Computed values

We ran r2SCAN on Sr2Ba3 (No. 11) and found that its average Bader charge of Ba is 0.17 e and its average Bader charge of Sr is -0.25 e.

When Al3GaSr4 (No. 25) is calculated with r2SCAN, the average Bader charge of Sr is 1.29 e, the average Bader charge of Ga is -1.92 e and the average Bader charge of Al is -1.08 e.

When TlRh(CO3)2 (R-3) is calculated with r2SCAN, the average Bader charge of Tl is 0.86 e, the average Bader charge of Rh is 1.51 e, the average Bader charge of C is 2.35 e and the average Bader charge of O is -1.18 e.

When In6Y5La (No. 71) is calculated with r2SCAN, the average Bader charge of La is 1.09 e, the average Bader charge of Y is 1.42 e and the average Bader charge of In is -1.36 e.